{"formula": "a-Al2O3 functionalized with OH at 7.2 groups/nm²", "case": "surface Al atom (bonded to 5 O, and to O of the adsorbate; 2.0 Å below the adsorbate-free surface's top heavy atom) beside intact adsorbed MeOH, coverage 0.90 per nm²", "xc": "r2SCAN ΔSCF on r2SCAN+rVV10 geometries", "remark": "one small patch, and a learned potential made the glass; the surface is metastable, as it has a lower form; its calibration, in a metal, may not carry over", "Al 2p3/2 core-level binding energy (CLBE, from the surface's pre-adsorption vacuum level, aligned to one measured peak) [eV]": 79.96}